First-principles data

Formula	Symmetry	System	Theory	Remark	Result
PtSnV2Se8	C2/m	-	r2SCAN+D3(BJ)	-	mean density of states in a window of roughly ±0.4 eV centred on EF 0.527 states/eV per atom; spin polarisation of the electronic states near the Fermi level 56.64 %; maximum spin magnetic moment on a single atom 1.502 Bohr magnetons
GaAu6Mg5	C2/m, no. 12	V_Mg^0 (next to 8 Au and 6 Mg), supercell of 24 atoms	HSE03	doubtful	mean density of states in a window of roughly ±0.4 eV centred on EF 0.272 states/eV per atom
Ta3Ni	Pm-3n	neutral Ni vacancy, 32-atom cell	v2-sregTM	-	mean density of states in a window of roughly ±0.4 eV centred on EF 1.009 states/eV per atom
LaZnAl	Imm2	neutral Zn-on-La antisite (site 1 of 2), 24-atom cell	hybrid DFT (HSE06)	doubtful: the average over energy may be far from the value at the Fermi level itself, and can even change the other way	mean density of states in a window of roughly ±0.4 eV centred on EF 0.379 states/eV per atom
Pd2Si	P31m, no. 157	Cu_Pd (4-fold site), 1 out of 18	DFT-LDA	-	mean density of states in a window of roughly ±0.4 eV centred on EF 0.187 states/eV per atom
Sc2ZnAl3	Pmm2	Li substituting for Zn, 25% Li	hybrid DFT (HSE06)	-	mean density of states in a window of roughly ±0.4 eV centred on EF 0.413 states/eV per atom
CaFePN	P4/nmm	Zr substituting for Ca, 1 in 8	EV93	-	mean density of states in a window of roughly ±0.4 eV centred on EF 0.437 states/eV per atom
Ga3Ti10As3	P-62m, no. 189	-	DFT (PBEsol)	-	mean density of states in a window of roughly ±0.4 eV centred on EF 0.763 states/eV per atom
PbPd2La2	P4/mbm, no. 127	Sn_Pb, 1 out of 6	HSEsol	-	mean density of states in a window of roughly ±0.4 eV centred on EF 0.472 states/eV per atom
Al3Ni4Hf	R-3m, no. 166	V_Ni^0 (next to 5 Al, 3 Hf and 6 Ni), supercell of 32 atoms	hybrid DFT (HSE06)	-	mean density of states in a window of roughly ±0.4 eV centred on EF 0.374 states/eV per atom
AuPt3	Pm-3m, no. 221	Cu_Au, 1 out of 8	DFT (PBEsol)	-	mean density of states in a window of roughly ±0.4 eV centred on EF 1.069 states/eV per atom
Mo3Hf2Si	P63/mmc, no. 194	Zr_Hf, x_Zr = 25%	PBEsol+SOC	-	mean density of states in a window of roughly ±0.4 eV centred on EF 0.719 states/eV per atom